DFT results

When Zn on Te's site in ZnTe (F-43m) is calculated with DFT-HSE06, the full width at half maximum of the emission band at 300 K for hole capture at charge 0 is 0.35 eV.
We ran r2SCAN+rVV10 with HSE06 band edges on Br on Se's site in BaAsSe3 (P21/c) (site 4e at 0.13 0.19 0.95) (remark: further charges may be stable) and found that its PL band width W(300 K) for electron capture by the +1 state is 0.44 eV.
We ran r2SCAN with HSE06 band edges on Ti incorporated on the Ta sublattice in Sr2GaTaO6 (I4/m) and found that its PL band width W(300 K) for electron capture by the 0 state is 0.64 eV.
We ran r2SCAN+rVV10 with HSE06 band edges on Pm incorporated on the Cd sublattice in chalcopyrite CdSiSb2 (remark: further charges may be stable) and found that its full width at half maximum of the emission band at 300 K for hole capture at charge -1 is 0.25 eV.